Calculations on the reaction Ge-Se + H2O → Ge-OH + H-Se of one molecule with one Ge-Se bond in amorphous GeSe (at one 2.37 Å bond picked as typical, with the attacked Ge bonded to 2 Se and 2 Ge, and the leaving Se to 2 Ge at an angle of 107° to the bond, with the molecule beside it, before it reacts) with r²SCAN+rVV10 (remark: a learned potential made the glass; other bonds change too) yield a net atomic charge on the attacked Ge (Bader) of 0.51 e, a net Bader charge on the departing Se of -0.63 e, an AIM charge on the oxygen atom from the reactant molecule of -1.30 e and a net Bader charge on the transferring H of 0.59 e.

Calculations on the reaction Ge-S + H2S → Ge-SH + H-S of one molecule with one Ge-S bond in amorphous GeS2 (at one 2.15 Å bond picked for a low transition state, with the attacked Ge bonded to 3 S, and the leaving S to 2 Ge at an angle of 105° to the bond, before the molecule comes) with r²SCAN+rVV10 (remark: a learned potential made the glass) yield a net atomic charge on the attacked Ge (Bader) of 1.31 e and a net Bader charge on the departing S of -0.62 e.